Computed values

Compound  Space group  System  Method  Result
Al5Ga  Cmmm  -  HSE06  density of states within about 0.2 eV of the Fermi level 0.366 states/eV per atom
Fe7Al2  P-3m1  (0001) in-plane biaxial strain of +2.4%  PBEsol  density of states within about 0.2 eV of the Fermi level 0.811 states/eV per atom; spin polarisation near the Fermi level -18.21 %; largest spin moment on one atom 2.405 μB; energy relative to the unstrained cell 14.61 meV/atom; mean in-plane stress, positive in tension 8.557 GPa